When AgSbTeO6 (P-31c) is calculated with r2SCANh, the computed smallest valence-to-conduction band separation at the same k-point is 1.73 eV, the computed band gap including spin-orbit coupling is 1.69 eV, the D_calc is 6.08 g/cm3 and the E_compound − E_competing phases is -18 meV atom⁻¹.

We ran PBEsol+DMFT at 600 K, paramagnetic on Fe₅O₈ (P-1) (double counting: following, bands: pbesol, kelvin: 600) and found that its computed energy gap of the paramagnetic state from dynamical mean-field theory is 0.9 eV, its maximum single-axis long-lived local moment of the paramagnetic phase from DMFT is 4.68 Bohr magnetons and its maximum instantaneous local moment along a single axis (DMFT) is 4.71 Bohr magnetons.

When CoMnF₆ (P-1) is calculated with r2SCAN+U, the magnetic moment is 0.00 Bohr magnetons per atom.

When CdMoTe₂ (C2/m) is calculated with r2SCAN+rVV10, the magnetic moment is 0.00 Bohr magnetons per atom.

When disodium manganate (Cmcm) is calculated with r2SCAN+U, the D_calc is 2.91 g/cm3 and the E_compound − E_competing phases is 63 meV atom⁻¹.

When Fe2RuPdP4 (P21/m) is calculated with r2SCAN+rVV10, the V/N is 12.8 Å3/atom.

We ran PBEsol+DMFT at 600 K with a fixed double counting on Fe5Sn7 (I4mm) and found that its minimum of the magnetic-ion character at the VBM and at the CBM (DMFT, 0 if gapless or if the gap is set by a wide band) is 0.00 % and its average long-lived magnetic moment of the Fe atoms from DMFT is 1.43 Bohr magnetons.

When MoSi (P4/nmm) is calculated with r2SCAN, the modulus of rigidity (G) is 158 GPa and the modulus of elasticity is 388 GPa.

We ran r2SCAN+rVV10 on LiInS2 (Pnnm) and found that its magnetic moment is 0.00 Bohr magnetons per atom.

When CrHfF₆ (I4/mmm) is calculated with r2SCAN, the E_f is -3.53 eV atom⁻¹.

We ran the RPA on formation and cohesion (on r2SCAN's orbitals) on cubic dicalcium stannide (Fm-3m) (remark: from white Sn) and found that its formation energy E_f at the RPA level is -0.71 eV atom⁻¹.

We ran r2SCAN on Ti9PbSi2C6 (P63/mcm) and found that its V/N is 12.6 Å3/atom.

When AgHg₆InSi₄O₄F₂₄ (C2) (treated as non-magnetic) is calculated with r2SCAN, the D_calc is 7.00 g/cm3 and the cohesive energy (E_coh) is 3.81 eV atom⁻¹.

When Ac2Cu2O5 (P42/m) is calculated with r2SCAN+U, the magnetic moment is 0.00 Bohr magnetons per atom.

When Ac₂Pd₂O₅ (Ima2) is calculated with r2SCAN, the computed smallest valence-to-conduction band separation at the same k-point is 0.59 eV.

We ran r2SCAN on Co₄GaGe₃ (R3) and found that its magnetic moment is 0.38 Bohr magnetons per atom.

We ran r2SCAN on a (111)-oriented Cu3Au-type CrPt₃ surface and found that its surface energy σ is 1.85 J m-2.

We ran r2SCAN on Nb₄Tc₂O₁₇ (P321) and found that its D_calc is 3.90 g/cm3, its E_compound − E_competing phases is -11 meV atom⁻¹ and its cohesive energy (E_coh) is 6.05 eV atom⁻¹.

When La2TbTiO6 (Pmmm) is calculated with r2SCAN+U (remark: 4f levels left out), the computed smallest valence-to-conduction band separation at the same k-point is 1.93 eV.

When Zn2MoO5 (Immm) is calculated with r2SCAN, the magnetic moment is 0.00 Bohr magnetons per atom.

We ran r2SCAN+rVV10 on SrGaS3 (Pbca) and found that its D_calc is 3.65 g/cm3, its E_compound − E_competing phases is 19 meV atom⁻¹ and its cohesive energy (E_coh) is 4.29 eV atom⁻¹.

We ran r2SCAN+rVV10 on Fe2NbSb (P4/mmm) and found that its maximum atomic magnetic moment μ_max is 2.61 Bohr magnetons, its magnetic polarization J is 0.00 T, its absolute DOS spin polarization at E_F is 0.00 % and its energy by which FM order is favored over the best competing order is -94 meV per magnetic atom.

When ZnVN₂ (Pna2₁) (j: 0.3, double counting: following, bands: pbesol, kelvin: 600) is calculated with PBEsol+DMFT at 600 K with J = 0.3 eV, paramagnetic, the gap in the paramagnetic DMFT spectral function is 0.0 eV, the DMFT quasiparticle mass enhancement m*/m_b is 1.70, the Sommerfeld coefficient γ per formula unit from DMFT is 23.9 mJ/(mol K²), the maximum single-axis long-lived local moment of the paramagnetic phase from DMFT is 0.60 Bohr magnetons and the maximum instantaneous local moment along a single axis (DMFT) is 1.60 Bohr magnetons.

We ran r2SCAN on Hf₅BAs₃ (P6₃/mcm) and found that its V/N is 16.9 Å3/atom.